First-principles data

r²SCAN+U run on CoBiSbO6 (space group No. 102), 300 K finished: frequency below which phonons contribute 50% of κL = 66 cm^-1, frequency below which phonons contribute 90% of κL = 151 cm^-1
r²SCAN+U+rVV10 run on SnMoO2 (space group P2/c), at 600 K (remark: metallic, and in good metals electrons carry most of the heat; the lattice part leaves out scattering by electrons, so may be too high) finished: lattice thermal conductivity along the a axis = 2.4 W/(m·K), κL along b = 3.5 W/(m·K), lattice thermal conductivity κl in the c direction = 3.8 W/(m·K)